Computed values

monoclinic C₉H₁₄N₄O₃ in Pc was studied in r²SCAN+rVV10, where its mean Bader effective charge QB of C equals 0.60 e, its mean Bader effective charge QB of H equals 0.06 e, its mean Bader effective charge QB of O equals -1.15 e and its mean Bader effective charge QB of N equals -0.71 e.